| formula | symmetry | case | method | result |
|---|---|---|---|---|
| Nb3Ta2Mo2 | R-3m | in the unit cell of Nb3Ru2Mo2 | GGA-PBEsol | bulk modulus 287 GPa |
| CaB2S4 | I4/m | - | PET-MAD-S 1.6 (machine-learned potential) | lowest optical phonon at the zone centre (negative if imaginary) -109.6 cm⁻¹ |
| In2AlGaSe6 | P1 | +0.75% strain applied along the [001] axis | GGA-PBEsol | mean electron effective mass 0.13 m_e |
| NbWMo2Te8 | Pmm2 | - | r2SCAN+rVV10 | density of states within about 0.4 eV of the Fermi level 0.315 states/eV per atom |